First-principles data

At the r²SCAN level, orthorhombic HfRuRh$_{2}$In$_{2}$ (space group Cmmm, #65) shows a G of 83 GPa and a tensile modulus of 216 GPa.
According to r²SCAN, tetragonal BeZnGa$_{4}$SnGeP$_{8}$ (space group P-42$_{1}$m, #113) has a G of 57 GPa and a tensile modulus of 139 GPa.
At the r²SCAN level, tetragonal Li$_{2}$ZnBe$_{3}$B$_{2}$O$_{8}$ (space group P-4, #81) shows a G of 111 GPa and a tensile modulus of 280 GPa.
At the r²SCAN level, tetragonal Nb$_{2}$Be (space group I4/mcm, #140) shows a G of 91 GPa and a tensile modulus of 232 GPa.
At the r²SCAN level, tetragonal Ti$_{2}$WCo (space group P4/mmm, #123) shows a G of 73 GPa and a tensile modulus of 193 GPa.
According to r²SCAN, orthorhombic Ta$_{3}$B$_{2}$C (space group Cmmm, #65) has a G of 137 GPa and a tensile modulus of 358 GPa.
According to r²SCAN, tetragonal HfTa$_{2}$B$_{2}$ (space group P4/mbm, #127) has a G of 164 GPa and a tensile modulus of 397 GPa.
At the r²SCAN level, hexagonal Y$_{2}$O$_{3}$ (space group P-3m1, #164) shows a G of 52 GPa and a tensile modulus of 140 GPa. Measurements on Y2O3 (Ia-3) find a shear modulus of 67 GPa and a Young's modulus of 176 GPa (ceramic).
According to r²SCAN, SrPtIn2 (space group Cmcm) has a G of 30 GPa and a tensile modulus of 77 GPa.
At the r²SCAN level, tetragonal Ni$_{2}$BeZn (space group P4/mmm, #123) shows a G of 93 GPa and a tensile modulus of 239 GPa.
At the r²SCAN level, W2ReC3 (space group P-6m2) shows a G of 300 GPa and a tensile modulus of 726 GPa.
According to r²SCAN, Ca4PbTi3O12 (space group P-1) has a G of 94 GPa and a tensile modulus of 238 GPa.
According to r²SCAN, tetragonal Hf$_{2}$ReAl (space group P4/mmm, #123) has a G of 96 GPa and a tensile modulus of 240 GPa.
According to r²SCAN, K2La2ZrO6 (space group Cmcm) has a G of 25 GPa and a tensile modulus of 65 GPa.
According to r²SCAN, orthorhombic MgHg$_{2}$ZnS$_{4}$ (space group Pmn2$_{1}$, #31) has a G of 20 GPa and a tensile modulus of 54 GPa.
According to r²SCAN, Mg6Zn2TeSe2S5 (space group P-4m2) has a G of 22 GPa and a tensile modulus of 59 GPa.